At the mBJ level, monoclinic Pb3Zn2CdS3Se3 (Cm, No. 8) shows a calculated band gap of 1.9 eV. At the WC level, monoclinic Ti3Se5 (C2/c, No. 15) (remark: doubtful: the average over energy may be far from the value at the Fermi level itself, and can even change the other way) shows a density of states within about 0.4 eV of the Fermi level of 0.664 states/eV per atom.